[SevenNet-l3i5 (machine-learned potential)] WVCN (space group P3m1, trigonal): elastic stiffness coefficient c44 = 130.6 GPa, ν (Hill average) = 0.276, longitudinal sound speed in the polycrystalline material = 6.870 km/s, isotropic aggregate V_S = 3.822 km/s, Debye temperature from elastic wave velocities = 593.5 K
[DFT-PBEsol] Mg2GeSiO6 (space group R3, rhombohedral), -2.4% biaxial strain in the (0001) plane: V/N = 9.0 Å³ per atom